## titanium, (10-10)-oriented film, about 13 Å thick, with Ta for the outermost Ti
r2SCAN results
density of electronic states g(E) within roughly 0.2 eV on either side of the Fermi level: 1.273 states/eV per atom

## PtPd2Bi3 in R-3c, (11-20) face, 7.4 Å film
PBEsol results
remark: doubtful
density of electronic states g(E) within roughly 0.2 eV on either side of the Fermi level: 0.690 states/eV per atom

## elemental chromium in Im-3m, (111) face, 5.7 Å film
LDA (VWN) results
remark: doubtful
density of electronic states g(E) within roughly 0.2 eV on either side of the Fermi level: 1.171 states/eV per atom

## Pd2InAs in Pmn2_1
r2SCAN results
density of electronic states g(E) within roughly 0.2 eV on either side of the Fermi level: 0.263 states/eV per atom

## TiZnTe4 in P2/m
PBEsol results
density of electronic states g(E) within roughly 0.2 eV on either side of the Fermi level: 0.433 states/eV per atom

## HfNbCN in P-6m2, (11-20) face, 3.7 Å film
PBEsol results
remark: doubtful
density of electronic states g(E) within roughly 0.2 eV on either side of the Fermi level: 0.309 states/eV per atom

## lanthanum aluminum germanide, (110)-oriented film, about 8 Å thick, with In for the outermost Al
r2SCAN results
density of electronic states g(E) within roughly 0.2 eV on either side of the Fermi level: 0.480 states/eV per atom

## Mn2Al5 in P4/mbm, (100) surface, 13.2 Å film
PBEsol results
density of electronic states g(E) within roughly 0.2 eV on either side of the Fermi level: 0.585 states/eV per atom
spin polarisation near the Fermi level: -28.61 %
maximum site-projected spin moment: 2.817 μB

## CoFe, (110) film, about 12 Å thick, with Pt for the outermost Fe
LDA results
density of electronic states g(E) within roughly 0.2 eV on either side of the Fermi level: 0.987 states/eV per atom
spin polarisation near the Fermi level: -43.86 %
maximum site-projected spin moment: 2.597 μB

## CuSnO2 in P4mm, sheet, 1 layer
PBE+D3 results
remark: doubtful: the k-mesh, or the interpolation on it, may be too coarse
density of electronic states g(E) within roughly 0.2 eV on either side of the Fermi level: 0.248 states/eV per atom

## CoAuGe2 in Pmn2_1, (100) face, 5.5 Å film
PBE results
density of electronic states g(E) within roughly 0.2 eV on either side of the Fermi level: 0.595 states/eV per atom

## TaWMo2Si8 in Cmm2, (010) face, 11.8 Å film
revPBE results
density of electronic states g(E) within roughly 0.2 eV on either side of the Fermi level: 0.385 states/eV per atom